Computed values

reactant complex of the gas-phase ligand exchange WH2Cp2 + AlI3 → WHCp2I + AlHI2, S = 0 by ωB97X-D3(BJ) => W-H distance (bond that the reaction breaks) 1.70 Å, W-H Mayer bond order (bond that the reaction breaks) 0.74, Al-I distance (bond that the reaction breaks) 2.53 Å, Al-I Mayer bond order (bond that the reaction breaks) 1.03, W-I distance (bond that the reaction forms) 4.35 Å, W-I Mayer bond order (bond that the reaction forms) 0.03
transition state of the gas-phase protolysis WH2Cp2 + (CH3)2NNH2 → WH(CH3N(CH3)NH)Cp2 + H2, on the singlet potential energy surface by ωB97X-D3(BJ) => W-H distance (breaking bond) 2.36 Å, W-H Mayer bond order (breaking bond) 0.78, H-N distance (breaking bond) 1.06 Å, H-N Mayer bond order (breaking bond) 0.78, W-N distance (forming bond) 2.23 Å, W-N Mayer bond order (forming bond) 0.40